In the lab, Mg (P63/mmc) shows a linear thermal expansion coefficient of 26.1 10⁻⁶/K (hcp, single crystal, in the basal plane, 293 to 373 K, direct dilatometry).
Task: estimate the GGA-PBEsol result for hcp Mg in P63/mmc (remark: doubtful).
Answer: linear thermal expansion coefficient perpendicular to the c axis at 300 K 21.91 ppm/K

Q: What does GGA-PBEsol give for PtS in P42/mmc (at 7.5 GPa) (remark: doubtful)?
A: The linear thermal expansion coefficient perpendicular to the c axis at 300 K is 0.521 ppm/K.